DFT results

Formula & Space group & System & Method & Formation energy from the elements [eV per atom] \\
\hline
InGaSe2 & P-3m1 & sheet, 1 layer & MACE-MPA-0+D3(BJ) (machine-learned potential) & -0.47 \\
HfZr2Ti3N6 & Cm & - & DFT (r2SCAN) & -1.90 \\